{"compound": "rhombohedral BrISc", "space_group": "R3m, rhombohedral", "method": "HSE06", "calculated smallest direct band-gap energy Eg,dir [eV]": 1.36}
{"compound": "tetragonal FeLa₂S₄", "space_group": "I4̄2d, tetragonal", "method": "r²SCAN+rVV10", "calculated smallest direct band-gap energy Eg,dir [eV]": 0.54}
{"compound": "Hf2ON2", "space_group": "C2/c", "method": "HSE06", "calculated smallest direct band-gap energy Eg,dir [eV]": 3.28, "theoretical density [g/cc]": 10.66, "energy relative to the most stable decomposition products [meV atom⁻¹]": 78}
{"compound": "Y3AlN4", "space_group": "Pca21", "method": "r2SCAN", "calculated smallest direct band-gap energy Eg,dir [eV]": 0.72}
{"compound": "monoclinic MgO₃Si", "space_group": "P2₁, monoclinic", "method": "HSE06", "calculated smallest direct band-gap energy Eg,dir [eV]": 6.32, "expt.": "MgO3Si (enstatite, Pbca): band gap = 8.8 eV (300 K, normal-incidence specular reflectance)"}
{"compound": "triclinic AsGaO₆Ti", "space_group": "P1̄, triclinic", "method": "r²SCAN+rVV10", "calculated smallest direct band-gap energy Eg,dir [eV]": 3.76}
{"compound": "sanmartinite (O₄WZn)", "method": "B3LYP", "calculated smallest direct band-gap energy Eg,dir [eV]": 4.77, "calculated Eg^SOC [eV]": 4.73, "theoretical density [g/cc]": 7.61, "energy relative to the most stable decomposition products [meV atom⁻¹]": 78, "expt.": "density = 7.87 g/cm³"}
{"compound": "monoclinic Br₃GeRb₅Zn", "space_group": "P2₁/m, monoclinic", "method": "r2SCAN", "calculated smallest direct band-gap energy Eg,dir [eV]": 0.54}
{"compound": "orthorhombic AlAsO₆Zn₂", "space_group": "Aem2, orthorhombic", "method": "r²SCAN+rVV10", "calculated smallest direct band-gap energy Eg,dir [eV]": 2.45}
{"compound": "triclinic Au₄O₆S₂Se₆", "space_group": "P1̄, triclinic", "method": "r²SCAN+rVV10", "calculated smallest direct band-gap energy Eg,dir [eV]": 0.95}
{"compound": "trigonal N₁₅O₃W₁₀", "space_group": "P3m1, trigonal", "method": "HSE06", "calculated smallest direct band-gap energy Eg,dir [eV]": 0.96, "theoretical density [g/cc]": 11.99, "energy relative to the most stable decomposition products [meV atom⁻¹]": 74}
{"compound": "CaMnZnP2", "space_group": "P21/m", "method": "HSE06", "calculated smallest direct band-gap energy Eg,dir [eV]": 1.42}
{"compound": "VSiF7", "space_group": "C2/c", "method": "r²SCAN+U", "calculated smallest direct band-gap energy Eg,dir [eV]": 1.56}
{"compound": "Zn2InAsN4", "space_group": "I-42m", "method": "HSE06", "calculated smallest direct band-gap energy Eg,dir [eV]": 2.16}
{"compound": "monoclinic Ag₃Cl₆Ru", "space_group": "C2, monoclinic", "method": "r²SCAN+rVV10", "calculated smallest direct band-gap energy Eg,dir [eV]": 0.47}
{"compound": "Bi2ZrSnS6", "space_group": "P21/m", "method": "r²SCAN+rVV10", "calculated smallest direct band-gap energy Eg,dir [eV]": 1.15}